| Formula | Space group | observed | Theory | Band-gap shift per unit pressure [meV/GPa] | Computed volumetric deformation potential of the energy gap [eV] | Computed direct band gap deformation potential ∂Eg,dir/∂ln V [eV] | Hydrostatic bulk modulus [GPa] |
|---|---|---|---|---|---|---|---|
| GeO2 | #9 | GeO2 (amorphous): bulk modulus = 23 GPa | r2SCAN | 30.3 | -0.75 | -0.99 | 24.7 |